Calculated properties

Q: What does transition-state theory on ωB97M-V//r2SCAN+rVV10 give for the ligand transfer F* + Ga(CH3)3 → CH3* + GaF(CH3)2, which hands CH3 to a top Si atom (originally bonded to 3 O and 1 F) on SiO$_2$(101) (α-cristobalite) with 4.9 F nm⁻² (surface unit cell of 1.63 nm²) (remark: r2SCAN+rVV10 missed its lab check on barriers)?
A: The log10 of the gas-surface reaction rate per open site in s⁻¹ at 1 Torr and 150 °C, gas phase as the initial state is -9.1, the log10 of the gas-surface reaction rate per open site in s⁻¹ at 1 Torr and 250 °C, gas phase as the initial state is -7.4, the log10 of the gas-surface reaction rate per open site in s⁻¹ at 1 Torr and 350 °C, gas phase as the initial state is -6.3, the log10 of the kinetic constant in s⁻¹ for the adsorbed molecule passing over the barrier at 150 °C is -1.6, the log10 of the kinetic constant in s⁻¹ for the adsorbed molecule passing over the barrier at 250 °C is 0.8 and the log10 of the kinetic constant in s⁻¹ for the adsorbed molecule passing over the barrier at 350 °C is 2.5.

Task: estimate the DFT-r2SCAN result for zincblende Zn$_{0.67}$Mg$_{0.33}$O with 2.08% Ge and 2.08% charge-compensating vacancies on the cation sublattice (zero stress, one Zn$_{30}$Mg$_{16}$GeO$_{48}$ special quasirandom structure (SQS)) (remark: not checked against measurements).
Answer: a-axis length 4.557 Å

Q: What does r2SCAN+rVV10 give for rutile-structured TiO$_2$ ((001) film coherently strained to RuO$_2$, space group P42/mnm, ideal rutile axes with a ≤ b) (remark: not checked against measurements)?
A: The unit-cell dimension a is 4.466 Å, the b lattice parameter is 4.466 Å, the cell parameter along the c axis is 3.006 Å and the V per formula unit is 29.97 Å³.

Q: What does r2SCAN-D4//PBE0-D3(BJ) give for the gas-phase reaction BMe2(NHEt) → BHMe2 + HN=CHMe (remark: not checked against measurements; the saddle lies below the separated products)?
A: The ΔH‡ (298 K), one step is 217.8 kJ mol⁻¹.

Task: estimate the ωB97M(2)//PBE0-D3(BJ) result for the gas-phase reaction Te(tBu)2 + NH3 → Te(tBu)(NH2) + isobutane (remark: not checked against measurements; the barrier from the reactants' complex may be much higher).
Answer: Δ‡H (one step, 298 K, from separated reactants) 244.6 kJ mol⁻¹

Task: estimate the transition-state theory on r2SCAN+rVV10 result for the reaction HfCp(NMe2)3 → C11H22HfN3* + H* (by C-H scission; HfCp(NMe2)3 = (cyclopentadienyl)tris(dimethylamido)hafnium) at a full inhibitor layer of pyridine (bound by pyridine → pyridine*; 2.5 per nm²), less one molecule per cell, on pristine Ru(0001) (1.57 nm² supercell, gas pressure 10 Pa) (remark: not checked against measurements; assumes that the H is carried off; with estimated vibrations).
Answer: log10(net TOF / s⁻¹) at 150 °C, without competing reactions 4.1, log10(net TOF / s⁻¹) at 250 °C, without competing reactions 4.1 and log10(net TOF / s⁻¹) at 350 °C, without competing reactions 4.0

Task: estimate the r2SCAN + T-matrix and Boltzmann transport result for interstitial Fe ($\mathrm{Fe_{i}}$) in cubic boron arsenide (F$\bar{4}$3m, no. 216) (neutral charge state, spin moment 2 μ$_B$, defect density 1×10²⁰ cm⁻³) (remark: this method missed its lab check; leaves out scattering by the defect's spin or reorientation).
Answer: ⟨τ$_{ph}$-def⁻¹⟩ at 1.5 THz 0.27 ns⁻¹, ⟨τ$_{ph}$-def⁻¹⟩ at 2 THz 0.97 ns⁻¹, ⟨τ$_{ph}$-def⁻¹⟩ at 3 THz 7.5 ns⁻¹, ⟨τ$_{ph}$-def⁻¹⟩ at 4 THz 53 ns⁻¹, ⟨τ$_{ph}$-def⁻¹⟩ at 6 THz 96 ns⁻¹ and ⟨τ$_{ph}$-def⁻¹⟩ at 8 THz 61 ns⁻¹

Q: What does RPBE on rescaled r2SCAN geometries give for a free-standing 3.05 nm thick (110) film of NiSi2 (Fm-3m) (16 atomic layers, 300 K, current along [1-10]) (remark: not checked against measurements)?
A: The G$_{ball}$/W (ΔE$_F$ = -0.2 eV) is 17.2 G₀/nm, the G$_{ball}$/W (ΔE$_F$ = -0.1 eV) is 18.0 G₀/nm, the G$_{ball}$/W (ΔE$_F$ = +0.1 eV) is 18.7 G₀/nm and the G$_{ball}$/W (ΔE$_F$ = +0.2 eV) is 21.2 G₀/nm.

Task: estimate the RPBE//rev-vdW-DF2 result for the reaction Ti(N(CH3)2)Cl2* → Ti(N(CH3)2)Cl* + Cl* on Si-terminated C54-TiSi2(111).
Answer: activation energy (E$_a$) relative to the adsorbed reactant state 0.39 eV

Task: estimate the DFT (LDA) result for wurtzite GaN alloyed with Sc at 20.8% of the cation sites (zero stress, one Ga$_{38}$Sc$_{10}$N$_{48}$ special quasirandom structure (SQS)) (remark: not checked against measurements).
Answer: electromechanical coupling factor kt² 5.5 %

Q: What does ωB97M-V//ωB97X-D3(BJ) give for the gas-phase dissociation InMe2Cl⁻ → InMe2 + Cl⁻ (remark: not checked against measurements)?
A: The dissociation energy D_0 is 1.59 eV.

Q: What does r2SCAN-D4//PBE0-D3(BJ) give for the gas-phase reaction Ti(NMe2)3(Me-amd) → Ti(NMe2)2(Me-amd) + NMe2 (Me-amd: N,N'-dimethylacetamidinato) (remark: not checked against measurements)?
A: The bond-breaking enthalpy at 298 K is 273.1 kJ mol⁻¹.